Calculations on CsBa2InPa2O9 (P-3m1) (temperature: 300) with self-consistent phonons (a learned potential corrected by r²SCAN, on DFT's structure as the potential relaxed it when warm) yield a lowest static frequency in the superlattice at 300 K by SCPH in a potential corrected to r2SCAN of 39 cm⁻¹, a static frequency of the softest mode that doubles the cell at 300 K by SCPH in a potential corrected to r2SCAN of 39 cm⁻¹, a static frequency of the lowest optical mode at Γ at 300 K by SCPH in a potential corrected to r2SCAN of 67 cm⁻¹, a static frequency of the lowest optical mode at Γ, if it's polar, at 300 K by SCPH in a potential corrected to r2SCAN of 67 cm⁻¹, an anharmonicity σ at 300 K by SCPH in a potential corrected to r2SCAN of 0.22 and a volume at 300 K by SCPH in a potential corrected to r2SCAN of 16.76 Å³ per atom. Calculations on Tl2Zr(BO3)2 (R-3m) (temperature: 300) with self-consistent phonons (a learned potential corrected by r²SCAN+rVV10, on DFT's structure as the potential relaxed it when warm) yield a lowest static frequency in the superlattice at 300 K by SCPH in a potential corrected to r2SCAN of 35 cm⁻¹, a static frequency of the softest mode that doubles the cell at 300 K by SCPH in a potential corrected to r2SCAN of 35 cm⁻¹, a static frequency of the lowest optical mode at Γ at 300 K by SCPH in a potential corrected to r2SCAN of 55 cm⁻¹, an anharmonicity σ, with zero-point motion, at 300 K by SCPH in a potential corrected to r2SCAN of 0.26, a volume at 300 K by SCPH in a potential corrected to r2SCAN of 14.21 Å³ per atom and a vibrational free energy at 300 K by SCPH in a potential corrected to r2SCAN of 41.6 meV per atom. With self-consistent phonons (a learned potential corrected by r²SCAN, on DFT's structure as the potential relaxed it when warm), we obtain for Sr3Cu2H9 (P-3m1) (temperature: 300) a lowest static frequency in the superlattice at 300 K by SCPH in a potential corrected to r2SCAN of -71 cm⁻¹, a static frequency of the softest mode that doubles the cell at 300 K by SCPH in a potential corrected to r2SCAN of -71 cm⁻¹, a static frequency of the lowest optical mode at Γ at 300 K by SCPH in a potential corrected to r2SCAN of 18 cm⁻¹ and an anharmonicity σ at 300 K by SCPH in a potential corrected to r2SCAN of 0.51.